C<sub>8</sub>H<sub>8</sub>N<sub>2</sub> (space group P2<sub>1</sub>2<sub>1</sub>2<sub>1</sub>); r2SCAN+rVV10; Bader partial charge averaged over C sites: 0.10 e; Bader partial charge averaged over H sites: 0.11 e; Bader partial charge averaged over N sites: -0.83 e
Sc3PtN (space group Pnma); r2SCAN; optical reflectivity R at 450 nm: 33 %; optical reflectivity R at 550 nm: 32 %; optical reflectivity R at 633 nm: 36 %; optical reflectivity R at 650 nm: 37 %
calcium vanadium oxide (CaVO<sub>2</sub>) (space group R-3m); r2SCAN+U; bulk-to-shear modulus ratio: 1.51; longitudinal wave velocity: 7.95 km s⁻¹; transverse elastic wave velocity v<sub>t</sub>: 4.71 km s⁻¹; average sound velocity: 5.22 km s⁻¹; Debye temperature: 686 K; minimum lattice thermal conductivity κ<sub>min</sub>: 1.9 W/(m·K)
magnesium nickel oxide (MgNi<sub>2</sub>O<sub>4</sub>) (space group I4<sub>1</sub>/a); r2SCAN+U; bulk modulus B<sub>0</sub>: 177 GPa
aluminum chromium oxide (AlCrO<sub>4</sub>) (space group Cmmm); r2SCAN+U; density of electronic states at ε<sub>F</sub>: 0.19 per eV per atom
sodium thallium cobalt bromide (Na<sub>3</sub>Tl<sub>3</sub>CoBr<sub>8</sub>) (space group R-3m); r2SCAN+U+rVV10; calculated energy band gap: 2.36 eV
strontium iridium boride (Sr<sub>2</sub>Ir<sub>5</sub>B<sub>4</sub>) (space group Fmmm); r2SCAN; electronic density of states N(E<sub>F</sub>) with SO coupling: 0.38 per eV per atom
Ti3ZnC2 (space group P63/mmc); r2SCAN; mean Bader atomic volume of titanium: 9.3 Å³; mean Bader atomic volume of zinc: 21.8 Å³; mean Bader atomic volume of carbon: 12.8 Å³